{"formula": "Pt3S2Se4", "case": "sheet", "xc": "SCAN", "remark": "doubtful: it includes the strain energy of another functional's geometry", "formation energy from the elements [eV per atom]": -0.50}
{"formula": "Ta2W4Ga7B", "sg": "No. 5", "xc": "DFT (r2SCAN)", "formation energy from the elements [eV per atom]": 0.26}
{"formula": "Y3Ag2Al7", "sg": "No. 166", "xc": "MACE-MPA-0 (machine-learned potential)", "formation energy from the elements [eV per atom]": -0.45}
{"formula": "CaRhBi2", "sg": "No. 129", "xc": "hybrid DFT (HSE06)", "remark": "doubtful: it includes the strain energy of another functional's geometry", "formation energy from the elements [eV per atom]": -0.58}
{"formula": "L21 YAg2In", "xc": "PET-OMat-S (machine-learned potential)", "formation energy from the elements [eV per atom]": -0.38}
{"formula": "CuGeAsS", "sg": "No. 160", "xc": "hybrid DFT (HSE06)", "remark": "doubtful: it includes the strain energy of another functional's geometry", "formation energy from the elements [eV per atom]": -0.29}
{"formula": "Zr3Si2", "sg": "No. 127", "xc": "PET-OMAD-S (machine-learned potential)", "formation energy from the elements [eV per atom]": -0.96, "experimental value": "formation enthalpy -92 kcal/mol (tetragonal)"}
{"formula": "Ca2Ni2GaC", "sg": "No. 71", "xc": "r2SCAN+rVV10", "formation energy from the elements [eV per atom]": -0.37}
{"formula": "Ti2TaAl9", "sg": "No. 12", "xc": "hybrid DFT (HSE06)", "remark": "doubtful: it includes the strain energy of another functional's geometry", "formation energy from the elements [eV per atom]": -0.43}
{"formula": "CuAg3O4", "sg": "No. 69", "xc": "SevenNet-0 (machine-learned potential)", "formation energy from the elements [eV per atom]": -0.26}
{"formula": "ordered Sn2Mg0.5Zn0.5O3", "sg": "No. 6", "xc": "WC", "remark": "doubtful: it includes the strain energy of another functional's geometry", "formation energy from the elements [eV per atom]": -1.39}
{"formula": "CaMg4Pd2", "sg": "No. 136", "xc": "MACE-MPA-0 (machine-learned potential)", "formation energy from the elements [eV per atom]": -0.48}